At the PET-OMat-S (machine-learned potential) level, a neutral missing Nb atom (v_Nb) in rhombohedral Nb3CN2 [No. 155] (24-atom cell, chemical potentials of the pure elements) shows a formation enthalpy of 4.46 eV.
At the DFT-LDA level, a 2D slab of monoclinic WMoO6 [No. 6] (1-layer slab) (remark: doubtful: it includes the strain energy of another functional's geometry) shows a formation enthalpy of -2.30 eV atom⁻¹.
According to HSE06@PBE, zinc-blende MgSe(110) [No. 216] (6.3 Å thick film) has a calculated electronic band gap of 3.54 eV. Measurements on bulk MgSe (zinc blende, F-43m) find a band gap of 4.05 eV (300 K).
According to DFT-LDA, a 2D slab of 4H-SnS2 (4-layer-thick film) has a calculated minimum direct energy gap of 1.412 eV. As measured, bulk SnS2 (CdI2 type (C6), P-3m1) has a smallest direct gap of 2.88 eV (direct transition, optical absorption).
At the MS2 level, monoclinic TaNbPt2SSe7 [No. 6] shows a mean density of states in a window of roughly ±0.4 eV centred on E_F of 0.369 states/eV per atom.
According to GGA-PBEsol, rhombohedral CuZn(11-20) [No. 166] (5.2 Å thick film) has a mean density of states in a window of roughly ±0.2 eV centred on E_F of 0.333 states/eV per atom.
At the CHGNet 0.3.0 (machine-learned potential) level, orthorhombic TiIrO4(100) [No. 65] (9.6 Å thick film) shows a surface energy γ of 0.72 J/m².
According to GGA-PBE, Al3GaO6 [R3] has a formation enthalpy of -2.69 eV atom⁻¹.
According to r2SCAN+D3(BJ), trigonal In3NAs2(11-20) [No. 156] (8.1 Å thick film) (remark: doubtful: it includes the strain energy of another functional's geometry) has a surface energy γ of 0.48 J/m².
At the DFT-LDA level, tetragonal YVAl6 [No. 107] (remark: doubtful: it includes the strain energy of another functional's geometry) shows a formation enthalpy of -0.29 eV atom⁻¹.
At the HSE06@PBE level, the (10-10) surface of ZnTe [P63mc] (7.4 Å film) shows a calculated electronic band gap of 2.29 eV. When bulk ZnTe (cubic, F-43m) is measured, the band gap is 2.25 eV (300 K).
At the HSEsol level, a 2D slab of 1T-Sc2CCl2 (3-layer-thick film) shows an E_vac − E_CBM of 4.81 eV.
At the PET-MAD-S 1.6+D3(BJ) (machine-learned potential) level, Ga3As2Sb [P3m1] shows a cell volume per atom of 24.4 Å^3/atom.
According to DFT-LDA, beta-GaS [No. 194] (remark: doubtful) has a conduction-band effective mass of 0.18 mₑ.
According to r²SCAN, orthorhombic InAl4P3As2(100) [No. 44] (4.0 Å thick film) has a calculated minimum direct energy gap of 2.257 eV.
According to GGA-PBEsol, cubic Li3Mg5 [No. 229] has a formation enthalpy of -0.05 eV atom⁻¹.
At the GGA-PBE level, a 2D slab of Zn6P3ICl2 (remark: doubtful: it includes the strain energy of another functional's geometry) shows an enthalpy of mixing from the two-dimensional end members Zn2PI and Zn2PCl of the same structure type of -9.273 meV per atom.
At the DFT-LDA level, a 2D slab of SnSe shows an E_vac − E_VBM of 4.40 eV.
According to MACE-MPA-0 (machine-learned potential), monoclinic MgInGaSnN4 [No. 6] has a bulk elastic modulus of 125 GPa.
At the GGA-PBE level, Ta5NbC6 [Pmmm] shows a formation enthalpy of -0.65 eV atom⁻¹.
At the HSE level, a neutral missing Si atom (v_Si) in orthorhombic SnSiO4 [No. 65] (biaxial ε_∥ = +2% on (001) ≡ {001}_tet, 24 atoms/cell) shows a calculated largest gap near E_F of 1.757 eV, a net spin magnetic moment per cell of 4 μ_B and a maximum site-projected spin moment of 0.677 μ_B.
At the rev-vdW-DF2 level, a 2D slab of rhombohedral SnZnSe2 [No. 160] (1-layer slab) shows a harmonic mean of the directional hole effective masses of 0.229 mₑ.
At the MACE-MPA-0+D3(BJ) (machine-learned potential) level, triclinic Al5InAs3P3 [No. 1] shows a bulk elastic modulus of 91 GPa.
At the GGA-PBEsol level, a neutral missing Cu atom (v_Cu) (next to 10 Au and 2 Cu) in tetragonal Cu3Au5 [No. 139] (32 atoms per supercell) shows a mean density of states in a window of roughly ±0.4 eV centred on E_F of 0.282 states/eV per atom.